Simulation summary

GGA-PBEsol predicts that hexagonal nickel monotelluride (P6_3/mmc, no. 194) (keeping the CrTe lattice) has a lowest zone-center optical phonon frequency (negative if imaginary) of 65.83 1/cm.